RbLa$_{2}$CuS$_{4}$ in No. 63 was studied in r2SCAN meta-GGA, where its average volume per atom equals 26.5 Å³/atom. The (110) surface of Ni3PtAl4 in P4/mmm (no spin) was studied in r2SCAN meta-GGA, where its surface energy σ equals 1.57 J m-2. Ag$_{2}$GeTe$_{2}$Se in No. 36 was studied in r2SCAN meta-GGA, where its enthalpy of formation equals -0.12 eV per atom. In2GeTe in I-42d was studied in r2SCAN+rVV10, where its minimum Grüneisen parameter of zone-center modes above 50 cm⁻¹ equals -0.82, its Gruneisen parameter of the highest-frequency Gamma-point phonon equals 1.23, its pressure derivative of the highest Raman-active phonon frequency equals 6.67 cm⁻¹ per GPa, its pressure derivative of the highest zone-centre vibrational frequency equals 6.67 cm⁻¹ per GPa, its ω$_{max}$(Γ) without LO-TO splitting equals 247 cm-1 and its B (hydrostatic compression) equals 45 GPa. Within r2SCAN meta-GGA, cubic antiperovskite K$_{3}$OI is found to have a ρ of 2.91 g/cm3, a formation energy ΔE$_{cp}$ relative to the most competing phases of -2 meV atom⁻¹ and an E$_{coh}$ per atom of 2.75 eV per atom. BaYAgTe3 in Cmcm was studied in HSE06 hybrid DFT, where its computed min. direct gap equals 1.68 eV and its bandgap calculated with spin–orbit coupling (SOC) equals 1.09 eV. Cu$_{2}$SnTe$_{3}$ in No. 44 was studied in r2SCAN+rVV10, where its ρ equals 6.16 g/cm3, its formation energy ΔE$_{cp}$ relative to the most competing phases equals 18 meV atom⁻¹, its E$_{coh}$ per atom equals 3.36 eV per atom and its electronic DOS g(E$_{F}$) equals 0.07 per eV per atom. In experiments on Cu2SnTe3 (tetragonal), the density is 6.21 g/cm³. Within r2SCAN meta-GGA, Dy$_{2}$Y$_{2}$Ir$_{3}$ in No. 199 is found to have an enthalpy of formation of -0.81 eV per atom.